We ran ωB97M-V/SMD//B3LYP-D4 with no outer waters on the [VOF$_{5}$]³⁻ trianion in the aqueous phase (oct., spin mult. 2) and found that its highest occupied molecular orbital (HOMO) energy is -8.397 eV, its LUMO energy (may be a diffuse state) is 1.174 eV, its solvation energy from a continuum solvent model is -1937.4 kJ/mol and its electric dipole moment μ (centre-of-mass origin) is 0.85 D.